DFT results

DFT-HSE06 predicts that filled skutterudite LaRu₄P₁₂ (r2SCAN structure) has a ρ₀λ product (constant mean free path approximation) of 51.9 ×10⁻¹⁶ Ω m².
LAK predicts that the zirconium palladium phosphide Zr₅Pd₉P₇ (space group No. 38) (r2SCAN structure, axes a < c < b) has a resistivity–mean free path product for transport along a, constant-λ approximation of 51.8 ×10⁻¹⁶ Ω m², a resistivity–mean free path product for transport along b, constant-λ approximation of 75.3 ×10⁻¹⁶ Ω m², a product of bulk resistivity and electron mean free path for current along c, with constant mean free path of 42.8 ×10⁻¹⁶ Ω m² and a resistivity times electron mean free path (same λ for all states, from the directional mean of the conductivity) of 53.6 ×10⁻¹⁶ Ω m².
DFT-HSE06 gives the calcium aluminum germanide Ca₃Al₂Ge₂ (space group No. 71) (r2SCAN structure, axes a < b < c) a resistivity–mean free path product for transport along a, constant-λ approximation of 23.7 ×10⁻¹⁶ Ω m², a resistivity–mean free path product for transport along b, constant-λ approximation of 30.1 ×10⁻¹⁶ Ω m², a product of bulk resistivity and electron mean free path for current along c, with constant mean free path of 266 ×10⁻¹⁶ Ω m² and a resistivity times electron mean free path (same λ for all states, from the directional mean of the conductivity) of 37.9 ×10⁻¹⁶ Ω m².
LAK gives the yttrium cobalt boride YCo₂B₂ (space group No. 139) (r2SCAN structure) a resistivity–mean free path product for transport along a, constant-λ approximation of 17.5 ×10⁻¹⁶ Ω m², a product of bulk resistivity and electron mean free path for current along c, with constant mean free path of 10.2 ×10⁻¹⁶ Ω m² and a resistivity times electron mean free path (same λ for all states, from the directional mean of the conductivity) of 14.2 ×10⁻¹⁶ Ω m².